Simulation summary

- tetragonal Co2NiSi6 (space group I4/mmm), +1% uniaxial strain parallel to [110]: GGA-PBE average lateral strain -0.373 %